First-principles data

SrCuTaS₄ (space group P2₁/m) was studied in r2SCAN+rVV10, where its effective mass of electrons equals 2.00 mₑ. La₆Ru₂Ag (space group C2/m) was studied in DFT-r2SCAN, where its ε″ (interband, 0.5 eV) equals 84, its ε″ (interband, 0.75 eV) equals 62, its ε″ (interband, 1 eV) equals 39, its ε″ (interband, 1.25 eV) equals 33, its ε″ (interband, 1.5 eV) equals 24 and its ε″ (interband, 2 eV) equals 22. ScNbSn (space group P4/nmm) was studied in DFT-r2SCAN, where its logarithmic derivative of the magnetic moment with respect to volume equals -0.18 and its bulk modulus under hydrostatic loading equals 103 GPa. The 193Ir Mössbauer spectrum of Zr2TcIr (space group Fm-3m) was studied in DFT-r2SCAN, where its Ir IS vs. Ir metal equals 1.44 mm/s and its ΔE_Q(Ir) equals 0.00 mm/s.